We ran r2SCAN+rVV10 on zinc blende GaN co-doped with 33.3% Ca and 16.7% Nb on the cation sites (fully relaxed Ga24Ca16Nb8N48 supercell, one special quasi-random structure) and found that its effective number of nearest neighbors of Ga is 3.8, its mean bond length of gallium atoms is 1.967 Å, its effective number of nearest neighbors of Nb is 3.8, its mean bond length of niobium atoms is 1.942 Å, its effective number of nearest neighbors of Ca is 3.9 and its mean bond length of calcium atoms is 2.303 Å.
We ran r2SCAN+rVV10 on GaN, layered hexagonal, buckling suppressed by constraint, cation-site dopants Be (25%) and Ge (25%) (fully relaxed Ga24Be12Ge12N48 supercell, one special quasi-random structure) and found that its effective number of nearest neighbors of Ga is 3.4, its mean bond length of gallium atoms is 1.907 Å, its effective number of nearest neighbors of Be is 2.9, its mean bond length of beryllium atoms is 1.713 Å, its effective number of nearest neighbors of Ge is 3.6 and its mean bond length of germanium atoms is 1.863 Å.